We ran DFT (r2SCAN) on a vacancy of S next to interstitial H in zinc-blende ZnS (space group F-43m) (charge -1) (remark: such values missed their lab check, which had only other elements) and found that its initial-state Zn 2p binding-energy shift from the perfect crystal (mean over 2 atoms 1.9 Å from the defect's centre) is -0.30 eV, its initial-state Zn 2p binding-energy shift from the perfect crystal (mean over 2 atoms 2.4 Å from the defect's centre) is -0.85 eV, its initial-state S 2p binding-energy shift from the perfect crystal (mean over 3 atoms 3.4 Å from the defect's centre) is -0.37 eV, its initial-state S 2p binding-energy shift from the perfect crystal (one atom 3.5 Å from the defect's centre) is -0.37 eV, its initial-state S 2p binding-energy shift from the perfect crystal (mean over 2 atoms 3.6 Å from the defect's centre) is -0.49 eV and its initial-state S 2p binding-energy shift from the perfect crystal (mean over 2 atoms 3.7 Å from the defect's centre) is -0.24 eV.